amorphous oxide with a metal composition of In:Ga:Zn = 1:2:1, O atom (bonded to 2 Ga; to 2 Ga and 1 Zn without the defect; 2.73 Å from the defect) at an O vacancy (charge +2; the missing O was bonded to 1 In, 1 Ga and 1 Zn; nearest metals In at 2.1 Å, Zn at 2.3 Å, Ga at 2.6 Å, Ga at 3.7 Å and Ga at 3.9 Å) | LAK on r2SCAN geometries (remark: such values missed their lab check; a learned potential made the glass) | C_Q(¹⁷O) -6.38 MHz
amorphous oxide of Ga and Zn in the atomic ratio 1:2, O atom (bonded to 1 Ga and 3 Zn; 3.43 Å from the defect) at an O vacancy with one H 2.4 Å away (charge -1; as H on metal; the missing O was bonded to 1 Ga and 3 Zn; the metals nearest to the vacant site are Zn at 1.6 Å, Ga at 1.8 Å, Zn at 2.0 Å, Zn at 2.5 Å and Zn at 3.5 Å) | LAK on r2SCAN geometries (remark: such values missed their lab check; a learned potential made the glass; metals trap two of the electrons, and in HSE06 such forms are almost never as stable as charge +1) | C_Q(¹⁷O) -3.19 MHz
amorphous In-Zn oxide (In:Zn = 1:5), O atom (bonded to 2 In and 1 Zn at 1.90 to 2.13 Å), defect-free, quenched sample 5 | DFT-r2SCAN (remark: such values missed their lab check; a learned potential made the glass) | C_Q(¹⁷O) 2.77 MHz | asymmetry ηQ of the quadrupole coupling tensor 0.28
amorphous Ga2O3, O atom (bonded to 2 Ga; to 3 Ga without the defect; 3.68 Å from the defect) at an O vacancy (charge 0; the missing O was bonded to 3 Ga; nearest metals Ga at 1.4 Å, Ga at 1.5 Å, Ga at 2.3 Å, Ga at 3.3 Å and Ga at 3.3 Å) | HSE06 on r2SCAN geometries (remark: such values missed their lab check; a learned potential made the glass) | C_Q(¹⁷O) -5.15 MHz
amorphous In-Ga oxide (In:Ga = 1:5), O atom (bonded to 3 Ga; 2.43 Å from the defect) at interstitial H (charge -1; as H on metal; nearest metals Ga at 1.6 Å, Ga at 1.7 Å, Ga at 2.7 Å, Ga at 3.1 Å and Ga at 3.1 Å) | LAK on r2SCAN geometries (remark: such values missed their lab check; a learned potential made the glass; usually not the lowest form at this charge) | C_Q(¹⁷O) 6.25 MHz
amorphous In-Zn oxide (In:Zn = 1:1), O atom (bonded to 4 In; 3.93 Å from the defect) at interstitial H (charge +1; as a hydroxyl; nearest metals Zn at 2.2 Å, In at 2.6 Å, In at 2.7 Å, In at 2.7 Å and In at 2.9 Å) | DFT-r2SCAN (remark: such values missed their lab check; a learned potential made the glass) | C_Q(¹⁷O) -2.35 MHz | asymmetry ηQ of the quadrupole coupling tensor 0.62
amorphous Ga-Zn oxide (Ga:Zn = 1:1), O atom (bonded to 2 Ga and 1 Zn; 2.85 Å from the defect) at an O vacancy holding one H (charge +1; as H on metal; the missing O was bonded to 1 Ga and 3 Zn; nearest metals Ga at 1.9 Å, Zn at 2.1 Å, Zn at 2.7 Å, Ga at 2.8 Å and Zn at 3.1 Å) | HSE06 on r2SCAN geometries (remark: such values missed their lab check; a learned potential made the glass) | C_Q(¹⁷O) 5.69 MHz
amorphous oxide with a metal composition of In:Ga:Zn = 3:1:1, O atom (bonded to 3 In and 1 Ga at 1.85 to 2.59 Å), quenched structure 8, no defects | HSE06 on r2SCAN geometries (remark: such values missed their lab check; a learned potential made the glass) | C_Q(¹⁷O) 3.42 MHz
amorphous oxide with a metal composition of In:Ga:Zn = 1:3:2, O atom (bonded to 2 Ga and 2 Zn; to 2 Ga and 1 Zn without the defect; 3.16 Å from the defect) at an O vacancy holding one H (charge +1; as H on metal; the missing O was bonded to 2 In, 1 Ga and 1 Zn; nearest metals In at 2.0 Å, Zn at 2.1 Å, In at 2.4 Å, Ga at 3.0 Å and Ga at 3.3 Å) | LAK on r2SCAN geometries (remark: such values missed their lab check; a learned potential made the glass; the sign means little, as η is near 1) | C_Q(¹⁷O) -1.50 MHz
low-density a-InGaZnO4 (ρ = 5.53 g/cm³), O atom (bonded to 1 Ga and 2 Zn; 3.01 Å from the defect) at an O vacancy holding one H (charge -1; as H on metal; the missing O was bonded to 1 Ga and 2 Zn; nearest metals Zn at 1.2 Å, Zn at 1.8 Å, Ga at 1.9 Å, Zn at 3.3 Å and Ga at 3.8 Å) | HSE06 on r2SCAN geometries (remark: such values missed their lab check; a learned potential made the glass; it may ionize in a larger cell; metals trap two of the electrons, and in HSE06 such forms are almost never as stable as charge +1) | C_Q(¹⁷O) 5.53 MHz
amorphous oxide of Ga and Zn in the atomic ratio 2:1, O atom (bonded to 2 Ga and 1 Zn; 3.77 Å from the defect) at interstitial H (charge -1; as a hydroxyl; nearest metals Ga at 2.5 Å, Zn at 2.5 Å, Zn at 2.5 Å, Ga at 3.0 Å and Ga at 3.0 Å) | HSE06 on r2SCAN geometries (remark: such values missed their lab check; a learned potential made the glass; metals trap two of the electrons; includes a lasting rearrangement of the glass) | C_Q(¹⁷O) 5.22 MHz
amorphous oxide of In and Zn in the atomic ratio 5:1, O atom (bonded to 1 In and 3 Zn; 3.11 Å from the defect) at an O vacancy (charge 0; the missing O was bonded to 2 In and 1 Zn; nearest metals In at 1.2 Å, In at 2.1 Å, Zn at 2.2 Å, Zn at 3.1 Å and In at 3.4 Å) | LAK on r2SCAN geometries (remark: such values missed their lab check; a learned potential made the glass) | C_Q(¹⁷O) -3.34 MHz